DFT results

With r²SCAN, we obtain for O vacancy (V_O) in an MIM stack of monoclinic HfO2(010) with TiN(001) electrodes, 7.5 more O atoms/nm² (in monoclinic HfO2, 6.7 Å from the outermost electrode layer at interface 2, site with 3 Hf nearest neighbours, areal density 9.4×10¹³ cm⁻²) (remark: one site in one model; includes a wider rearrangement of the stack; a lone defect's would differ; not checked against measurements) a formation energy with the electron reservoir at the electrode Fermi level and O2 molecules as the atomic reservoir of 5.66 eV, an energy to scavenge this O into the electrode by exchange with an inner N, which moves towards or into the interface (ΔE < 0 favourable) of 4.96 eV, a gettering energy of this site's O at pre-existing N vacancies in the electrode (negative = favorable) of 0.47 eV and a ΔE(O: this site → nearer interface), negative if favorable of 3.35 eV.
Calculations on H on O's site in a stack of monoclinic HfO2(001) between TaC(001) electrodes (1.9 Å from the electrode's outer plane at interface 1, at a site bonded to 2 Hf + 1 Ta, 7.5×10¹³ per cm²) with HSE06 (remark: one site in one model; includes another atom's leaving its site; includes a wider rearrangement of the stack; not checked against measurements) yield a defect formation energy, EF set by the metal electrode, μ from the total energies of the H2 and O2 molecules of 3.98 eV.
Calculations on F_O in an amorphous-SiO2 stack between Ru(0001) electrodes carrying 1.1×10¹⁴ additional O per cm² (d = 2.4 Å from the electrode's outermost plane, interface 1, 1 Ru + 1 Si coordination, 10.5×10¹³ cm^-2) with LAK (remark: one site in one model; not checked against measurements) yield a defect formation energy, EF set by the metal electrode, μ from the total energies of the F2 and O2 molecules of -0.83 eV.
Calculations on carbon in place of oxygen in a stack of (010)-oriented monoclinic HfO2 between (110)-oriented molybdenum electrodes with 5.6 additional oxygen atoms per square nanometer (in monoclinic HfO2, 10.0 Å from the outermost electrode layer at interface 1, site with 3 Hf nearest neighbours, areal density 9.4×10¹³ cm⁻²) with HSE06 (remark: one site in one model; includes a wider rearrangement of the stack; a lone defect's would differ; not checked against measurements) yield an E^f(EF = EF,electrode) with atomic chemical potentials μ from graphite and molecular O2 of 8.31 eV.
With LAK, we obtain for interstitial O atom in a symmetric Mo(110)/amorphous Al2O3/Mo(110) structure (N = 8.9×10¹³ cm⁻², inside the electrode at 3.3 Å from interface 1) (remark: one site in one model; not checked against measurements) a formation energy with the electron reservoir at the electrode Fermi level and O2 molecules as the atomic reservoir of -0.68 eV.
With r²SCAN, we obtain for N_O in the TiN(001)–m-ZrO2(010)–TiN(001) capacitor stack with 5.5 surplus O per nm² (in monoclinic ZrO2, 10.0 Å from the outermost electrode layer at interface 1, site with 3 Zr nearest neighbours, areal density 9.2×10¹³ cm⁻²) (remark: one site in one model; not checked against measurements) a defect formation energy, EF set by the metal electrode, μ from the total energies of the N2 and O2 molecules of 4.16 eV.
With LAK, we obtain for H on O's site in a stack of orthorhombic Hf0.5Zr0.5O2 between TiN(111) electrodes with 5.6 more O per nm² (8.0 Å from the electrode's outer plane at interface 1, in the orthorhombic Hf0.5Zr0.5O2, at a site bonded to 2 Hf + 1 Zr, 6.3×10¹³ per cm²) (remark: one site in one model; the defect moves or rebonds away from this site; includes another atom's leaving its site; not checked against measurements) a defect formation energy, EF set by the metal electrode, μ from the total energies of the H2 and O2 molecules of 5.16 eV.
With r²SCAN, we obtain for Si on Hf's site in a stack of amorphous HfO2 between W(110) electrodes with 6.2 more O per nm² (3.2 Å from the electrode's outer plane at interface 1, in the amorphous HfO2, at a site bonded to 7 O, 8.8×10¹³ per cm²) (remark: one site in one model; includes a wider rearrangement of the stack; not checked against measurements) a formation energy ΔE_form at μe = electrode Fermi energy (reference phases: Si and HCP Hf) of 3.28 eV.
Calculations on Cl on O's site in a stack of amorphous HfO2 between Pt(111) electrodes (2.1 Å from the electrode's outer plane at interface 1, at a site bonded to 2 Hf + 1 Pt, 9.9×10¹³ per cm²) with HSE06 (remark: one site in one model; includes another atom's leaving its site; includes a wider rearrangement of the stack; run without spin; not checked against measurements) yield a defect formation energy, EF set by the metal electrode, μ from the total energies of the Cl2 and O2 molecules of 2.17 eV.
With HSE06, we obtain for the O site occupied by F in a stack of amorphous Ta2O5 between two TiN(001) contacts with an extra 5.2 O per nm² (in a-Ta2O5, 10.6 Å from the outermost atomic plane of the electrode at interface 1, coordinated by 2 Ta, 8.6×10¹³ cm⁻²) (remark: one site in one model; includes a wider rearrangement of the stack; not checked against measurements) a defect formation energy, EF set by the metal electrode, μ from the total energies of the F2 and O2 molecules of -0.42 eV.
Calculations on Cl_O in a stack of (001)-oriented m-HfO2 between (001)-oriented Ti3AlC electrodes (d = 2.2 Å from the electrode's outermost plane, interface 1, 2 Hf + 1 Ti coordination, 7.5×10¹³ cm^-2) with PBEsol (remark: one site in one model; the defect moves or rebonds away from this site; not checked against measurements) yield a defect formation energy, EF set by the metal electrode, μ from the total energies of the Cl2 and O2 molecules of 3.81 eV.
With HSE06, we obtain for an O vacancy in a TiN(001)/amorphous Al2O3/TiN(001) stack (in a-Al2O3, 3.8 Å from the outermost atomic plane of the electrode at interface 1, coordinated by 3 Al, 8.6×10¹³ cm⁻²) (remark: one site in one model; includes a wider rearrangement of the stack; not checked against measurements) a formation energy with the electron reservoir at the electrode Fermi level and O2 molecules as the atomic reservoir of 5.74 eV, an energy to scavenge this O into the electrode by exchange with an inner N, which moves towards or into the interface (ΔE < 0 favourable) of 6.59 eV, a gettering energy of this site's O at pre-existing N vacancies in the electrode (negative = favorable) of 1.71 eV and a ΔE(O: this site → nearer interface), negative if favorable of 0.69 eV.
With LAK, we obtain for an O vacancy in a stack of amorphous HfO2 between TaN(001) electrodes with 4.8 more O per nm² (9.6 Å from the electrode's outer plane at interface 2, in the amorphous HfO2, at a site bonded to 4 Hf, 8.0×10¹³ per cm²) (remark: one site in one model; not checked against measurements) a formation energy with the electron reservoir at the electrode Fermi level and O2 molecules as the atomic reservoir of 5.91 eV, a gettering energy of this site's O at pre-existing N vacancies in the electrode (negative = favorable) of 4.28 eV and a ΔE(O: this site → nearer interface), negative if favorable of 3.02 eV.
Calculations on the O site occupied by N in a stack of amorphous SiO2 between two TiN(001) contacts with an extra 1.7 O per nm² (in a-SiO2, 9.7 Å from the outermost atomic plane of the electrode at interface 1, coordinated by 2 Si, 8.6×10¹³ cm⁻²) with LAK (remark: one site in one model; a lone defect's would differ; not checked against measurements) yield a defect formation energy, EF set by the metal electrode, μ from the total energies of the N2 and O2 molecules of 4.55 eV.
With HSE06, we obtain for N on O's site in a stack of amorphous HfO2 and amorphous SiO2 between TiN(001) electrodes with 1.7 more O per nm² (2.1 Å from the outermost electrode plane at interface 2 (with a-SiO2), site bonded to 1 Si and 1 Ti, 8.6×10¹³ cm⁻²) (remark: one site in one model; not checked against measurements) a defect formation energy, EF set by the metal electrode, μ from the total energies of the N2 and O2 molecules of 3.79 eV.